Simulation summary

According to detailed balance with unit sticking on optB88-vdW//rev-vdW-DF2, AlH2(EtCp) adsorbed on Al-terminated RuAl(100) (remark: the same calculation in rev-vdW-DF2 missed its lab check on binding energies) has a log10 k$_{des}$(200 °C) in s⁻¹ of -8.7, a log10 k$_{des}$(300 °C) in s⁻¹ of -3.9 and a log10 k$_{des}$(400 °C) in s⁻¹ of -0.6.